Calculated properties

At the HSE level, CaIrSn₂ (Cmcm) shows a density of states within about 0.2 eV of the Fermi level of 0.289 states/eV per atom.

At the LDA (VWN) level, Y2CoNi (P4/mmm) shows a density of states within about 0.2 eV of the Fermi level of 0.704 states/eV per atom, a mean Fermi velocity of 3.983 10⁵ m/s, a spin polarisation near the Fermi level of -7.01 % and a largest spin moment on one atom of 0.546 μB.

At the DFT-LDA level, HfWV2C4 (C2/m) shows a density of states within about 0.2 eV of the Fermi level of 0.437 states/eV per atom.

According to r²SCAN, CaAg₂Si₂ (I4/mmm) ((100) biaxial strain, ε_∥ = +2.4%, ε_⊥ = 0) has a density of states within about 0.2 eV of the Fermi level of 0.284 states/eV per atom, an energy relative to the unstrained cell of 13.47 meV/atom and a mean in-plane stress, positive in tension of 4.397 GPa.

According to GGA-PBEsol, BaMoSe₃ (Pm3̄m) has a density of states within about 0.2 eV of the Fermi level of 0.690 states/eV per atom.

According to GGA-PBEsol, Mg₂CuAl (P6₃/mmc) has a density of states within about 0.2 eV of the Fermi level of 0.309 states/eV per atom.

At the TPSS level, MoRh2Pt (Pmm2) (+2.25% uniaxial strain along [010]) shows a density of states within about 0.2 eV of the Fermi level of 1.094 states/eV per atom and a mean Fermi velocity of 3.553 10⁵ m/s.

At the vdW-DF3-opt2 level, B2 CoGa (Pm-3m) shows a density of states within about 0.2 eV of the Fermi level of 0.724 states/eV per atom and a mean Fermi velocity of 2.597 10⁵ m/s.